Simulation summary

## Si: the Si(001) surface with 1 B, 1 Ge and 1 Si added, structure 4c62e3
PBEsol results
energy relative to the starting structure: -0.09 eV